Simulation summary

Crystal, Space group, System, Theory, Remark, Result
aqueous cleavage of the Si-H bond of Si(SiH3)(CH3)(OH)-H (a cluster model of silicon with carbon) by F⁻, -, "associative attack at 1 molar etchant, with 3 more water molecules included explicitly", DLPNO-CCSD(T)/CBS//B3LYP-D4 plus ωB97M-V/SMD solvation, "this method missed its lab check; in ωB97M-V/SMD it lies below a neighboring minimum, so is no barrier from that side", "Gibbs energy of activation Δ‡G for TS1 measured from the isolated reactants (formation of the Si-F bond, 25 °C) 48.8 kJ/mol; ΔG(TS3, H transfer) vs. separated reactants at 25 °C 72.8 kJ/mol"
hexagonal gallium nitride, -, "interstitial H atom complexed with Mg replacing Ga, charge 0, Cs symmetry, local vibrational mode: the 4th highest of 4, mostly of atoms other than the defect's H, in a phonon gap", r2SCAN, "its lab check passed, but had no case like this", harmonic frequency shift on replacing the defect's hydrogen with deuterium -10.4 1/cm; H/D wavenumber ratio in the harmonic approximation on deuteration of the defect 1.025; harmonic ¹⁴N → ¹⁵N isotope shift for an N atom 1.03 Å from the defect H atom -10.4 1/cm
the gas-phase dissociation MoO2ClI⁺ → MoO2Cl⁺ + I, -, -, ωB97M-V//ωB97X-D3(BJ), "not checked against measurements; includes a large, rough spin-orbit shift", 0 K dissociation energy 2.05 eV
SiH3F on Si-terminated TaSi2(10-12), -, -, rev-vdW-DF2, "this method missed its lab check on binding energies; some starts fell apart, so it may be short-lived", "harmonic ΔG_ads at 200 °C, 10 Pa 0.25 eV; harmonic ΔG_ads at 300 °C, 10 Pa 0.51 eV; harmonic ΔG_ads at 400 °C, 10 Pa 0.76 eV"
reaction C2* → 2 C* on Si-terminated C54-TiSi2(111), -, -, RPBE//rev-vdW-DF2, not checked against measurements; the surface itself rearranges, reaction energy with each species adsorbed separately -0.47 eV
rutile SnO2, P42/mnm, "Fe on Sn's site, charge +1, spin 3/2, about D2h symmetry, nucleus: O with 1 Fe at 1.93 Å and 2 Sn at 2.12 Å, 1.93 Å from the atom with the most spin, mean of 2 alike", PBEsol on HSE06 geometries, the ground state is unsure, isotropic hyperfine parameter a for ¹⁷O -2.60 MHz; ¹⁷O anisotropic hfi parameter (A∥ − a)/2 3.64 MHz; Voronoi spin population of the atom 0.047 electrons
aqueous cleavage of the Si-N bond of Si(OSi(OH)3)(OH)2-NHSiH3 (a cluster model of nitride with silica on it) by acid hydrolysis with H3O⁺, -, "associative attack at 1 molar etchant, with 3 more water molecules included explicitly", ωB97M-V/SMD//B3LYP-D4, "this method missed its lab check; in ωB97M-V/SMD it lies below a neighboring minimum, so is no barrier from that side", Gibbs free energy of the second transition state (H transfer) relative to the separated reactants at 25 °C 28.4 kJ/mol
aqueous-phase scission of the silicon–oxygen bond in Si(OH)F2-OSiH3 (a molecular model for SiO2) by the HF2⁻ ion, -, "associative attack at 1 molar etchant, with 4 more water molecules included explicitly", ωB97M-V/SMD//B3LYP-D4, this method missed its lab check; the change with temperature is unreliable, "Gibbs free energy barrier at 80 °C (largest rise from the reactants or any preceding minimum, including off-path minima) 36.3 kJ/mol; log10 of the Eyring rate constant per bond (s⁻¹) at 80 °C and 1 M etchant 7.5"
α-quartz silica, -, "Sn replacing Si complexed with Mg replacing Si, spin state with total moment 1 μB for defect charge +1 and 0 μB for defect charge 0", HSE06, "it has rearranged away from the named sites; the same atoms are lower as another defect; the carrier changes its orbital on the way; from an extrapolated curve; such barriers missed their lab check, and real ones can be far lower", "classical h⁺ capture barrier (CCD curve crossing, q_initial = 0) 0.00 eV"
InGaZnO4, P2/m, "vacancy of Ga, Ga and Zn ordered in rows, charge -2, spin 1/2, about Cs symmetry, nucleus: Ga with 5 O at 1.82 to 2.18 Å, 3.92 Å from the atom with the most spin, mean of 2 alike", PBEsol on HSE06 geometries, "this charge is never the stable one; a lower, rearranged state exists; the state is in doubt; the isotropic part lacks core polarization", "A_iso(⁶⁹Ga) -4.51 MHz; b(⁶⁹Ga) (axial hf term, A∥ = a + 2b) 0.40 MHz"
amorphous In-Ga-Zn oxide (In:Ga:Zn = 5:1:3), -, "O atom (neighbours Zn at 1.99 Å (which has 4 O), In at 2.13 Å (6 O), In at 2.21 Å (5 O), In at 2.31 Å (6 O)), defect-free, quenched sample 2, 1 eV broadening, energy scale calibrated to ZnO's measured peak", r2SCAN with a full core hole, such values missed their lab check; a learned potential made the glass, "O K-edge onset energy (σ = 0.25 Mb) 531.45 eV; E_centroid (O K-edge XAS, 528–548 eV) 538.32 eV; E_peak (O K-edge XAS, peak 1 of 2) 533.7 eV; O K-edge XAS peak position (peak 2 of 2) 537.3 eV"
c-indium oxide, -, "Li replacing In, 6-fold O-coordinated In site, mean distance 2.19 Å, total magnetic moment 1 μB for q = +1 and 0 μB for q = 0", DD-r2SCAN, the same atoms are lower as another defect, "generalized coordinate change ΔQ, charge states +1/0 3.28 amu^½ Å; peak atomic displacement for the +1/0 charge-state pair 0.36 Å"
gaseous Co(allyl)(CO)2, -, name: (allyl)dicarbonylcobalt, B2GP-PLYP-D3(BJ)//ωB97X-D3(BJ), not checked against measurements, vertical electron affinity -0.12 eV
NiAl(110) (clean surface), -, "surface Al atom (bonded to 6 Ni and 4 Al, and to Br of the adsorbate; 0.1 Å below the adsorbate-free surface's top heavy atom; one of 2 alike) beside reacted Br2 (split into 2 × Br (on Al and Ni)), areal coverage of 1.08 per square nanometer", r2SCAN ΔSCF on r2SCAN+rVV10 geometries, "its lab check passed, but had no case like this; its calibration, in a metal, may not carry over; other products may be lower", Al 2p3/2 core-level binding energy relative to E_F (calibrated against one experimental peak) 72.79 eV
W (tungsten), "Im-3m, no. 229", S substitutional, LAK + defect scattering theory, spin-orbit coupling would change it, residual resistivity per atomic percent in the dilute limit 12.7 μΩ cm per at.%
4H-silicon carbide, -, "Fe replacing Si, 4H polytype, charge +2, spin 1, on the hexagonal site of Si, about C3v symmetry, nucleus: Si with 4 C at 1.87 to 1.92 Å, 3.11 Å from the atom with the most spin, mean of 9 alike", DD-PBE0 on HSE06 geometries, may be spin-contaminated, Voronoi spin population of the atom 0.012 electrons
F/a-Al2O3 at 7.2 F atoms nm⁻², -, "surface O atom (bonded to 3 Al, and to Zr of the adsorbate; 1.7 Å below the adsorbate-free surface's top heavy atom) beside intact adsorbed ZrCl4, areal coverage of 0.90 per square nanometer", PBEsol ΔSCF on r2SCAN+rVV10 geometries, "its lab check passed, but had no case like this; one small patch, and a learned potential made the glass; the surface is metastable, as it has a lower form; a bond of the surface opens", O 1s XPS binding energy referred to the vacuum level of the surface before adsorption and calibrated to a single measured peak 537.44 eV; binding energy offset of the oxygen 1s photoemission peak from the substrate's own peak -0.30 eV
otherwise H-terminated Si(001)-(2×1), -, "reaction SiH3CH3(g) → SiH2CH3* + H* (dissociative adsorption) at the two atoms of one dimer (bare Ge and bare Ge), 2.36 nm² surface cell", transition-state theory on ωB97M-V//r2SCAN+rVV10, r2SCAN+rVV10 missed its lab check on barriers, "common logarithm of the barrier-crossing frequency per free site, in s⁻¹, from the gas at 1 Torr and 400 °C 0.4; common logarithm of the barrier-crossing frequency per free site, in s⁻¹, from the gas at 1 Torr and 600 °C 0.8; common logarithm of the barrier-crossing frequency per free site, in s⁻¹, from the gas at 1 Torr and 800 °C 1.1; common logarithm of the barrier-crossing frequency per free site, in s⁻¹, from the gas at 1 Torr and 1000 °C 1.3; log10 k_ads→TS (k in s⁻¹) at 400 °C 7.2; log10 k_ads→TS (k in s⁻¹) at 600 °C 8.3"
MoO2Cl2* + Si* → MoO2Cl* + SiCl* on Mo(110) predosed to 10.7 Si per nm², -, surface cell area 1.12 nm², optB88-vdW//rev-vdW-DF2, the same calculation in rev-vdW-DF2 missed its lab check on clean surfaces' barriers; an adsorbed state may be short-lived; the surface itself rearranges, activation energy relative to the separately adsorbed reactants 0.83 eV
gaseous SnMe3(OSiH3)⁺, -, "doublet, cation of: trimethyl(siloxo)tin", ωB97X-D3(BJ), -, zero point energy (ZPE) 3.702 eV
a-InGaO (In:Ga = 1:1), -, "O atom (bonded to 4 In at 2.10 to 2.32 Å), defect-free quenched configuration #4", LAK on r2SCAN geometries, "such values missed their lab check; a learned potential made the glass; the sign means little, as η is near 1", nuclear quadrupole coupling constant C_Q of ¹⁷O -1.21 MHz
an O vacancy with added H near the interface of amorphous HfO2 on amorphous InGaZnO4, -, 1.0 Å into the amorphous InGaZnO4 from interface 1, HSE06, one site in one model; this method missed its lab check, "isotropic In-115 hyperfine coupling constant of the atom with the largest spin density, charge state 0 6782.5 MHz"
amorphous In-Ga-Zn-O (In:Ga:Zn = 4:1:1), -, hydroxyl's O at interstitial H (charge +1), HSE06 ΔSCF on r2SCAN geometries, a learned potential made the glass; some sites aren't minima in HSE06; some sites include a lasting rearrangement of the glass, 1σ scatter in ΔE_B(O 1s) over 16 sites 0.42 eV
extra O atom at an interstitial site near the amorphous HfO2/amorphous In3GaZn2O8 interface, -, "0.9 Å into the amorphous HfO2 from interface 1, bonded to 2 Hf + 1 O at charge +1, bonded to 1 Hf + 1 In + 1 Zn at charge -2", r2SCAN, one site in one model; a metastable level in HSE06; the same calculation in HSE06 missed its lab check, "E_t − E_v (0/-1), a-In3GaZn2O8 0.81 eV; E_t − E_v (-1/-2), a-In3GaZn2O8 0.45 eV"